DFT results

Formula; Symmetry; System; Theory; Remark; Result
ordered Ge0.7Si0.3; R3m; ε_biax = +2.4% in the (11-20) plane; MVS; -; calculated lowest direct bandgap 1.263 eV
Hg2MgTe3; P3m1; -; DFT-r2SCAN; doubtful; "lattice thermal conductivity (κxx + κyy + κzz)/3 at 300 K 1.501 W m⁻¹ K⁻¹; c-axis lattice thermal conductivity at 300 K 1.238 W m⁻¹ K⁻¹; orientation-averaged phonon thermal conductivity at 300 K for isotopically pure material 1.509 W m⁻¹ K⁻¹"
Zn2GaLa2Ge; P-6m2; -; PET-OMat-S (machine-learned potential); -; "second-order elastic constant C44 42.00 GPa; νH 0.272; polycrystalline P-wave velocity 4.064 km/s; aggregate shear-wave velocity VS 2.276 km/s; θD from the mean sound velocity 262.3 K"
HgHfTe2; R-3m; -; DFT-PBEsol; -; "density of states within about 0.2 eV of the Fermi energy 0.215 states/eV per atom; mean magnitude of the group velocity on the Fermi surface 5.468 10⁵ m/s"
ordered Nb0.125Ta0.875; P4/mmm; -; DFT-PBEsol; -; density of states within about 0.2 eV of the Fermi energy 1.369 states/eV per atom
Cu2ScInO2Te2; P4mm; pressure: 5 GPa; PET-OMat-S (machine-learned potential); -; cell volume per atom 17 Å3/atom
FeMnSe2; P-4m2; -; rVV10; doubtful: the run may have ended in a false, metastable or unconverged electronic or spin state; bulk modulus B 51 GPa
Pd3NiSi8; Pm-3m; -; DFT-r2SCAN; -; formation energy -0.2 eV/atom
Al4GaPSb4; R3m; -; DFT-PBEsol; -; "second-order elastic constant C44 27.56 GPa; νH 0.269; Vickers hardness predicted by an empirical model 4.736 GPa; polycrystalline P-wave velocity 4.835 km/s; aggregate shear-wave velocity VS 2.716 km/s; θD from the mean sound velocity 299.3 K"
ordered In0.5Ga0.5S; I4/mcm; -; PET-OMAD-S (machine-learned potential); -; formation energy -0.6 eV/atom
Hf2ZrTi3N6; C2/m; -0.8% uniaxial strain along [100]; DFT-HSE06; -; calculated band gap 0.0 eV
Sn2In2STe4; P-3m1; -; rev-vdW-DF2; -; formation energy -0.3 eV/atom